Calculated properties

HSE03 run on Ca6In2O (Fm-3m), -1% biaxial strain in the (110) plane finished: volume per atom = 27.5 A^3/atom
r²SCAN run on Ti2NbNi3Cu3Al3 (Imm2) finished: volume per atom = 13.1 A^3/atom
r²SCAN run on Ti4AlN3 MAX phase, +5.4% shear strain between [1-100] and [11-20] finished: ⟨dNN⟩ = 2.156 Å, shortest Al nearest-neighbour distance = 2.822 Å, longest Al–neighbour distance in the first coordination sphere = 3.051 Å
r²SCAN run on EuPt (Cmcm) (remark: doubtful: it includes the strain energy of another functional's geometry) finished: formation energy from the elements = -1.07 eV per atom
TASK run on BaPtP6 (C2/m) finished: electron effective mass m* = 0.31 m_0
HSEsol run on CuNi5Zn2 (I4/mmm), on the lattice of CuNi5Al2 finished: density of states within about 0.2 eV of the Fermi energy = 0.376 states/eV per atom, spin polarization near the Fermi level = -52.18 %, largest on-site spin moment = 0.804 μB
GGA-PBEsol run on PbGeTeO6 (P-6c2) finished: electron effective mass m* = 0.40 m_0
RPA@r²SCAN run on MgCePt2P2 (P-3m1) finished: formation energy from the elements = -1.01 eV per atom